Calculated properties

1. Ge5O12Pb in P2, No. 3: DFT-r2SCAN formation energy from the elements -1.6 eV/atom
2. KNbO2 in P-6m2, No. 187: DFT-r2SCAN formation energy from the elements -2.3 eV/atom
3. Co2GaLa in Pmma, No. 51: DFT-r2SCAN formation energy from the elements -0.3 eV/atom
4. F2Ni2O3Se in Pnma, No. 62: r²SCAN+U formation energy from the elements -1.6 eV/atom
5. CaPt2Si2 in I4/mmm: DFT-r2SCAN formation energy from the elements -0.9 eV/atom
6. tolbachite (Cl2Cu): r²SCAN+rVV10 formation energy from the elements -0.8 eV/atom; vs experimental value: formation enthalpy -224 kJ/mol (298 K)
7. SiSeS in Pmmn: r²SCAN+rVV10 formation energy from the elements -0.6 eV/atom
8. GeIPSn4 in Fdd2, No. 43: r²SCANh formation energy from the elements 0.0 eV/atom
9. NbSe6V2 in P-31m, No. 162: r²SCAN+rVV10 formation energy from the elements -0.9 eV/atom
10. GeSbTe in P-3m1: r²SCAN+rVV10 formation energy from the elements 0.0 eV/atom
11. BeMgMo3O8 in P3m1, No. 156: DFT-HSE06 formation energy from the elements -2.2 eV/atom
12. SbBO3 in Pc: DFT-HSE06 formation energy from the elements -1.8 eV/atom